Calculated properties

Ba2CuN2 (I4/mmm) | HSE12s | average DOS within approximately ±0.2 eV of the Fermi level 0.623 states/eV per atom
CsCl-type CdLu (110), thickness t = 15.3 Å | rev-vdW-DF2 | average DOS within approximately ±0.2 eV of the Fermi level 1.024 states/eV per atom
Cr3V4 (010) (Cm, No. 8), thickness t = 4.3 Å | PBEsol | average DOS within approximately ±0.2 eV of the Fermi level 1.294 states/eV per atom
MgPPd3 (010) (P21/m, No. 11), thickness t = 7.8 Å | SOGGA | average DOS within approximately ±0.2 eV of the Fermi level 0.544 states/eV per atom
AuBiIn (11-20) (P63mc, No. 186), thickness t = 9.0 Å | HSE12s | average DOS within approximately ±0.2 eV of the Fermi level 0.286 states/eV per atom
Ta4Nb4Mo (I4/mmm) | rev-vdW-DF2 | average DOS within approximately ±0.2 eV of the Fermi level 1.243 states/eV per atom
Mg4RhCu (I422), (100) surface, 9.5 Å film | WC | average DOS within approximately ±0.2 eV of the Fermi level 0.394 states/eV per atom
CaPt2GaSn (P4/nmm) | rVV10 | average DOS within approximately ±0.2 eV of the Fermi level 0.570 states/eV per atom